Simulation summary

compound & symmetry & system & method & remark & result \\
\hline
Ca₂Hf₃O₈ & C2/m & shear strain of +2.25% between the [100] and [010] directions & r2SCAN+D3(BJ) & - & relative permittivity ε_r (electronic contribution, averaged over directions) 3.601; static refractive index n(0) averaged over directions 1.898 \\
Ru5GeSi4 & P4/mmm & - & vdW-DF-cx & doubtful: it includes the strain energy of another functional's geometry & ΔE_f -0.57 eV/atom \\
GeSi₃ & Pmma & - & Tersoff (force field) & - & mean atomic volume 20.6 A^3/atom \\
Ti₃InN₂ & P6₃/mmc & - & DFT-PBEsol & - & bulk resistivity at room temperature 63.8 micro-ohm cm \\